r²SCAN+rVV10 shifted to the HSE06 gap predicts that Cs2PbBr2Cl4 (space group I4/mmm) has an ordinary refractive index at 589 nm of 2.11 and an index of refraction along c at a wavelength of 589 nm of 2.22. r²SCAN shifted to the HSE06 gap gives LiCaMnH8 (space group I-4) an ordinary refractive index at 589 nm of 1.94 and an index of refraction along c at a wavelength of 589 nm of 1.96. r²SCAN+rVV10 shifted to the HSE06 gap predicts that bismuth pentafluoride (BiF5) (space group C2/c) has an index of refraction along c at a wavelength of 589 nm of 1.60, a refractive index nb at 589 nm of 1.68 and an index of refraction for 589 nm light polarized perpendicular to the bc-plane of 1.71. r²SCAN shifted to the HSE06 gap gives Li2PuAsN (space group I4/mcm) an ordinary refractive index at 589 nm of 3.29 and an index of refraction along c at a wavelength of 589 nm of 2.84. r²SCAN+U shifted to the HSE06 gap predicts that Sr2CrF8 (space group C2/m) has a refractive index nb at 589 nm of 1.51, a refractive index (589 nm, 45° from c) of 1.54 and an index of refraction at 589 nm along a principal axis tilted 25° from a of 1.61. r²SCAN shifted to the HSE06 gap predicts that K3Ag(SCN)4 (space group P21/c) has a refractive index (589 nm, 6° from c) of 1.67, a principal refractive index at 589 nm (axis close to the bc-plane normal) of 1.90 and a refractive index nb at 589 nm of 1.92. r²SCAN+U shifted to the HSE06 gap predicts that Sr3FeRhO6 (space group R-3c) has an ordinary refractive index at 589 nm of 2.11 and an index of refraction along c at a wavelength of 589 nm of 2.47. r²SCAN+rVV10 shifted to the HSE06 gap gives C16H17N3O3 (space group P-1) a refractive index for 589 nm light polarised at an angle of 32° to the b-axis of 1.67, an index of refraction at 589 nm along a principal axis tilted 23° from a of 1.76 and a refractive index (589 nm, 40° from c) of 1.85. r²SCAN shifted to the HSE06 gap with spin–orbit coupling predicts that CsNaPb2Cl6 (space group R3) has an ordinary refractive index at 589 nm of 2.02 and an index of refraction along c at a wavelength of 589 nm of 2.03. r²SCAN+rVV10 shifted to the HSE06 gap predicts that C8H8CuN6O4 (space group P21/c) has a refractive index nb at 589 nm of 1.68, an index of refraction at 589 nm along a principal axis tilted 50° from a of 2.02 and a refractive index (589 nm, 34° from c) of 2.15. r²SCAN shifted to the HSE06 gap with spin–orbit coupling predicts that Rb2Cd2Po2S (space group C2/m) has an index of refraction at 589 nm along a principal axis tilted 48° from a of 2.77, a refractive index (589 nm, 16° from c) of 2.80 and a refractive index nb at 589 nm of 3.18. r²SCAN shifted to the HSE06 gap gives Bi2CuPtO6 (space group P21/c) an index of refraction at 589 nm almost perpendicular to the ab-plane of 2.78, a refractive index for 589 nm light polarised at an angle of 13° to the b-axis of 3.42 and an index of refraction at 589 nm along a principal axis tilted 13° from a of 3.53.